First-principles data

Compound & Space group & Functional & Result \\
\hline
Sr3Ca2SnS6 & Cmcm & HSE06 & computed direct band gap 1.25 eV \\
K2PbH2S3 & P1 & r2SCAN+rVV10 & V/N 24 Å³ per atom \\